Calculated properties

## Al-decorated Σ13 [001](510) symmetrical tilt boundary in fcc copper, substituting for Cu, 3.07 solute atoms per nm²
DFT (r2SCAN) results
shortest Al–Cu interatomic distance: 2.60 angstrom
Bader charge on the aluminum solute: 1.31 e
expansion normal to the boundary relative to the clean boundary: 0.03 angstrom

## α-cristobalite SiO₂ (101) with silanol number αOH = 4.9 nm⁻² (single silanols), Mo atom (in C8H18MoN2; bonded to 2 N, and to O of the surface) of the adsorbed product of the step O-Mo(NtBu)2(NMe2)* + H → O-Mo(NtBu)2* + HNMe2 (earlier: Mo(NtBu)2(NMe2)2 binds at O-H and loses NMe2 as HNMe2), coverage 0.61 per nm²
r2SCAN ΔSCF on r2SCAN+rVV10 geometries results
remark: not checked against measurements; the product may have lower forms; about the mean of a spin-split line; less sure for a transition metal in a compound
core-level Mo 3d5/2 binding-energy shift (relative to Mo bonded to 4 N in gaseous Mo(NtBu)2(NMe2)2): 0.54 eV
initial-state part of the Mo 3d5/2 shift (relative to Mo bonded to 4 N in gaseous Mo(NtBu)2(NMe2)2): 0.89 eV
final-state (screening) part of the Mo 3d5/2 shift (relative to Mo bonded to 4 N in gaseous Mo(NtBu)2(NMe2)2): -0.35 eV

## gaseous MoO2S⁺, doublet, cation of: dioxosulfidomolybdenum
ωB97X-D3(BJ) results
Mo partial atomic charge (Hirshfeld): 1.20 e
Hirshfeld charge on each O atom: -0.19 e
S partial atomic charge (Hirshfeld): 0.18 e
unpaired spin population on molybdenum from Hirshfeld analysis: -0.05
Hirshfeld spin population per O atom: 0.06
unpaired spin population on sulfur from Hirshfeld analysis: 0.94

## Fe adatom on a free-standing GaSe monolayer containing a single top-layer Se vacancy
HSE06+rVV10 on r2SCAN+rVV10 geometries results
remark: the same calculation in r2SCAN+rVV10 missed its lab check
binding energy at the global-minimum site with respect to the free atom, positive if bound: 3.48 eV
energy of the transition state for crossing the sheet, with the free atom as zero: -1.08 eV
most favorable site energy, adatom on the perfect sheet as reference: -3.13 eV
saddle-point energy for permeation through the sheet, relative to an adatom on the pristine sheet: -0.73 eV

## non-crystalline In–Ga–Zn oxide with [In]:[Ga]:[Zn] = 10:1:1, Zn atom (bonded to 4 O; to 5 O without the defect; 2.43 Å from the defect) at an O vacancy holding one H (charge +1; as H on metal; the missing O was bonded to 3 In and 1 Zn; nearest metals In at 2.1 Å, In at 2.2 Å, Zn at 2.4 Å, In at 2.8 Å and In at 3.4 Å)
DFT (r2SCAN) results
remark: not checked against measurements; a learned potential made the glass; without the cell's charged background, about 0.2 eV higher per unit of positive charge; with the core hole its sign may differ
initial-state Zn 1s core-level binding energy shift relative to the Zn average in the defect-free film: 0.47 eV
Zn 1s BE shift (initial state only, same atom, defective minus pristine): 0.50 eV

## MIM capacitor stack with an amorphous Al₂O₃ dielectric, W(110) electrodes and 6.2 added O atoms per nm², interface 2
DFT (r2SCAN) results
remark: one small model of the interface; the same calculation in HSE06 failed its lab check
n-type Schottky barrier height (metal Fermi level to oxide CBM): 1.24 eV

## loss of Cl⁺ from gas-phase InClBr⁺ leaving neutral InBr
ωB97M-V//ωB97X-D3(BJ) results
remark: not checked against measurements
dissociation energy D_0: 6.98 eV

## Ru(0001), with a full layer of H in fcc hollows, surface Ru atom (bonded to 2 H and 9 Ru, and to F of the adsorbate; level with the adsorbate-free surface's top heavy atom) beside reacted ClF3 (split into ClF2 (on Ru) and F (on Ru)), coverage 0.99 per nm²
r2SCAN on r2SCAN+rVV10 geometries results
remark: other products may be lower
Bader charge on Ru in the ground state: 0.35 e
Q_Bader of Ru (final state, incl. core-hole charge): 0.02 e

## interstitial O near the interface of amorphous Al2O3 on amorphous InGa3Zn2O8, 2.9 Å into the amorphous Al2O3 from interface 2, bonded to 2 O at charge +2, bonded to 3 Al at charge -2
hybrid DFT (HSE06) results
remark: one site in one model; this method missed its lab check
Fermi-contact term A_iso for O-17, atom of highest spin density, q = -1: -46.4 MHz

## reactant complex of the gas-phase oxidative addition RhCp(CO) + SiH2Cl2 → RhH(SiHCl2)Cp(CO), singlet
PW6B95-D3(BJ)//ωB97X-D3(BJ) results
remark: not checked against measurements
ΔH(298 K) relative to separated reactants: -86.9 kJ/mol

## the gas-phase dissociative electron attachment e⁻ + IrF2(OH) → IrF2⁻ + OH
PBE0-D3(BJ)//ωB97X-D3(BJ) results
remark: not checked against measurements
thermochemical threshold Eth(0 K): 0.04 eV

## bare monoclinic HfO₂(1̄11) substrate, ordered monolayer of the phosphonic acid C12H11O3P (R-PO(OH)2 → RPO3H* + H*, R = biphenyl-4-yl, H* on a surface anion)
BEEF-vdW on rev-vdW-DF2 geometries results
remark: not checked against measurements; a small difference, which magnifies errors; at one density or more, a proton has passed between the heads, so the equation gives their average form
reaction energy per additional molecule as coverage goes from 2.29 to 4.58 nm⁻² (negative if favourable): -0.9 eV

## gas-phase dissociative ionization e⁻ + SiMe2(OMe) → SiMe(OMe)⁺ + CH3 + 2 e⁻
r2SCAN-D4//ωB97X-D3(BJ) results
remark: not checked against measurements
thermochemical threshold Eth(0 K): 9.95 eV

## diamond cubic Si, S_Si-Hᵢ complex, charge +1, atom: Si with 1 S at 2.33 Å and 3 Si at 2.34 to 2.37 Å, 2.3 Å from the defect
r2SCAN ΔSCF results
remark: such values missed their lab check; one k-point can split like atoms by about 0.3 eV; the frozen core may make Si's shifts 10 to 20% too large
Si 2p binding energy shift with respect to the pristine bulk: 1.23 eV
initial-state term of ΔEB(Si 2p) (defective minus perfect crystal): 1.23 eV
screening contribution to the Si 2p binding-energy shift with respect to the pristine crystal: 0.00 eV

## bare W(110) slab, MoCl5 adsorbed on a full inhibitor layer of (dimethylamino)trimethylsilane (bound by SiMe3(NMe2) → SiC5H14N* + ½ H2; 2.0 per nm²), 1.48 nm² cell
r2SCAN+rVV10 results
remark: not checked against measurements; the inhibitors move aside, over an unknown barrier
adsorption energy for molecular (undissociated) adsorption, negative if favourable: -5.83 eV

## interstitial H in amorphous InGaZnO4 of low density (5.24 g/cm³), Fermi level at the conduction band minimum, against ½H2
hybrid DFT (HSE06) results
remark: a learned potential made the glass; the activation energy is too high, to judge by measurements
standard deviation among samples of the sum E_f(most stable site) + long-range Em, charge +1: 0.16 eV

## N_O defect in a-Ga-Zn-O (Ga/Zn = 1/1), at an O site originally bonded to Ga at 1.83 Å, Zn at 1.97 Å, Zn at 2.07 Å, Zn at 2.31 Å, Fermi level at the conduction band minimum, against ½N2 and ½O2
DFT (r2SCAN) results
remark: a learned potential made the glass; not checked against measurements, and a related check on crystals missed; one site in one model
defect formation energy E^f[X^q] for q = +1: 5.92 eV
defect formation energy E^f[X^q] for q = -1: 3.83 eV

## 4H-SiC [P63mc], Ti on Si's site next to a vacancy of C, on the hexagonal site of C and the quasi-cubic site of Si, net spin 1 μB at charge +1 and 0 μB at charge 0
HISS results
remark: the spin is unsure; this method missed its lab check
charge-state transition level (+1/0) referenced to the VBM: 1.70 eV
charge-state transition level (+1/0) under the CBM: 1.98 eV

## gas-phase abstraction Cu(iPr-amd) + CH3 → Cu(CH3CH(CH2)NC(CH3)NCH(CH3)CH3) + CH4, iPr-amd: N,N'-diisopropylacetamidinate
ωB97X-D3(BJ) results
ΔS_rxn at 298 K and 1 bar: -19.9 J/(mol K)
vibrational zero-point term in ΔrH: 6.6 kJ/mol

## clean (110) surface of RuAl, Si atom (bonded to N and 3 C) of intact adsorbed SiMe3(NMe2), coverage 1.00 per nm²
r2SCAN ΔSCF on r2SCAN+rVV10 geometries results
remark: its lab check passed, but had no case like this; the hole is probably overscreened in this small cell
Fermi-referenced Si 2p3/2 XPS binding energy calibrated to a single measured peak: 101.14 eV

## an isolated pair of neutral Ne and Mg atoms, lowest electronic state found, head-on collision, by centre-of-mass energy
scalar-relativistic LDA results
remark: not checked against measurements
minimum approach distance at an energy of 1000 eV: 0.3258 angstrom
minimum approach distance at an energy of 3000 eV: 0.1942 angstrom

## gaseous BFI2, name: fluorodiiodoborane
binary-encounter-Bethe (BEB) theory on Hartree-Fock orbitals with an ωB97M-V threshold results
remark: not checked against measurements
total electron-impact ionization cross section at 10 eV: 0.0575 Å²
total electron-impact ionization cross section at 12 eV: 0.955 Å²
total electron-impact ionization cross section at 15 eV: 3.12 Å²
total electron-impact ionization cross section at 20 eV: 6.07 Å²
total electron-impact ionization cross section at 30 eV: 9.63 Å²
total electron-impact ionization cross section at 50 eV: 12.0 Å²

## free-standing (111) slab of polar orthorhombic (Pca21) ZrO₂ with 5 cation layers, polar axis c, at +1.5% biaxial strain, bare
r2SCAN+rVV10 results
remark: not checked against measurements; the k-mesh can miss a band edge
ionization potential E_vac − E_VBM at the positively polarized surface: 5.83 eV
ionization energy (IE) at the face with negative polarization charge: 7.01 eV
electron affinity χ of the positively poled surface: 2.78 eV
electron affinity (EA) on the face with negative polarisation charge: 3.96 eV
calculated band gap (counting any surface states): 3.0 eV

## the reaction Si2H6* → 2 SiH3* on Ni/Si-terminated NiSi(111) precovered with 2.6 Si per nm², 1.16 nm² cell
RPBE//rev-vdW-DF2 results
remark: the reactant is unbound in this method, so this means little
intrinsic activation energy of the surface step, from the adsorbed reactant: 1.07 eV

## SiO₂ etching in water (cluster SiF₃-OSiH₃, Si-O bond broken by 2 HF), 3 further explicit waters, etchant at 1 mol/L, its parts already together, associative path
ωB97M-V/C-PCM//B3LYP-D4 results
remark: this method missed its lab check; the change with temperature is unreliable
per-bond log10 TST rate (rate in s⁻¹) for 1 M preassociated etchant at T = 80 °C: 3.6

## one Cu adatom on O/Mo(110) (θ_O = 0.5 ML, 2×1 order, O in threefold hollows)
transition-state theory on r2SCAN+rVV10 results
remark: this method missed its lab check on barriers
jump rate per path along the easiest diffusion direction at 25 °C: 2.8e+06 s⁻¹
jump rate per path along the easiest diffusion direction at 100 °C: 4.2e+07 s⁻¹
jump rate per path along the easiest diffusion direction at 250 °C: 9.3e+08 s⁻¹
jump rate per path along the easiest diffusion direction at 400 °C: 5.2e+09 s⁻¹

## the gas-phase reaction SbCl3(NHMe2) → SbCl3 + HNMe2
ωB97M-V//PBE0-D3(BJ) results
remark: not checked against measurements
bond dissociation enthalpy (BDE) at 298 K: 58.0 kJ/mol
ΔrG (298 K, 1 bar): 11 kJ/mol
ΔrG (500 K, 1 bar): -23 kJ/mol
ΔrG (700 K, 1 bar): -56 kJ/mol

## single gas-phase pair of neutral Cs and Re atoms, lowest electronic state found, classical scattering by the repulsive part of the potential, Re striking Cs at rest, by laboratory energy
scalar-relativistic r2SCAN results
remark: not checked against measurements
nuclear stopping cross-section Sn(E) at E = 240 eV: 680 eV Å²
nuclear stopping cross-section Sn(E) at E = 720 eV: 1330 eV Å²
nuclear stopping cross-section Sn(E) at E = 2401 eV: 2560 eV Å²
nuclear stopping cross-section Sn(E) at E = 7203 eV: 4320 eV Å²

## fifth transition state in the aqueous cleavage of the Si-O bond of SiF3-OB(OH)3⁻ (a cluster model of borosilicate glass) by H3PO4, 3 further explicit waters, etchant at 1 mol/L, associative path; at this point: Si-O breaks
ωB97M-V/SMD//B3LYP-D4 results
Wiberg bond index of the Si–O bond to the leaving group: 0.15
intrinsic atomic orbital partial charge on the central silicon atom: 1.98 e
net atomic charge of the leaving O from IAO population analysis: -0.73 e

## the gas-phase reaction Si(OCH3)3(CH2CH2CH3) + cyclo[OSiH2OSiH2OSiH2OSiH2] → Si(OCH3)2(CH2CH2CH3)(OSiH2OSiH2OSiH2OSiH2OCH3), second reactant: a molecular model of a siloxane ring of four Si; surface modeled: silica
transition-state theory with Eckart tunneling on PW6B95-D3(BJ)//ωB97X-D3(BJ) results
remark: not checked against measurements
log10 of the bimolecular rate constant in cm³/(molecule·s) at 100 °C (high-pressure limit): -28.3
log10 of the bimolecular rate constant in cm³/(molecule·s) at 200 °C (high-pressure limit): -26.1
log10 of the bimolecular rate constant in cm³/(molecule·s) at 300 °C (high-pressure limit): -24.5
log10 of the bimolecular rate constant in cm³/(molecule·s) at 400 °C (high-pressure limit): -23.4

## isolated Sn atom on substrate-free 1H-WSe₂ single layer with a through-thickness Se divacancy, one Se atom missing from each face at the same lateral site
HSE06+rVV10 on r2SCAN+rVV10 geometries results
remark: the same calculation in r2SCAN+rVV10 missed its lab check
binding energy at the global-minimum site with respect to the free atom, positive if bound: 3.16 eV
energy of the transition state for crossing the sheet, with the free atom as zero: -0.36 eV
most favorable site energy, adatom on the perfect sheet as reference: -2.17 eV
saddle-point energy for permeation through the sheet, relative to an adatom on the pristine sheet: 0.62 eV

## Ga-doped Ge (Fd-3m, 2.0×10²⁰ cm⁻³, 0.463 at.% substitutional Ga), periodic array of neutral dopants, at the undoped r2SCAN lattice, no spin-orbit coupling, conduction band edge taken at L
LAK on r2SCAN geometries results
remark: not checked against measurements
VBM shift upon doping, with host-core alignment: 0.034 eV
band-unfolding weight of the VBM state: 99 %
gallium character of the valence band edge: 0.9 %
ΔEC on doping (host-core aligned): 0.019 eV
Bloch character retained by the conduction band edge: 99 %
Ga share of the CB edge: 0.3 %